crystal	symmetry	theory	remark	result
ZrSe3	P21/m	r2SCAN+SOC	The undoped crystal's own electrons and holes change the coefficient by 10 μV/K or more up to 10¹⁸ per cm³ at 600 K and up to 10¹⁹ at 900 K, and the second set's often at heavier doping and lower temperature too. Those values, of which some even have their sign reversed, hang on the gap, and on giving electrons and holes the same relaxation time. r2SCAN usually makes a gap too narrow. HSE06 gives these bands a gap of 0.93 eV	300 K thermoelectric power (TEP) without doping -282 μV/K; 600 K thermoelectric power (TEP) without doping -234 μV/K; 900 K thermoelectric power (TEP) without doping -214 μV/K
dashkovaite (magnesium formate dihydrate)	-	r2SCAN+rVV10	-	ω_max 3499 cm⁻¹; highest zone-center longitudinal optical phonon frequency 3498 cm⁻¹; average phonon frequency 999 cm⁻¹; Debye temperature from the mean phonon frequency 1917 K; largest phonon band gap 1301 cm⁻¹; zero-point vibrational energy 185.9 meV atom⁻¹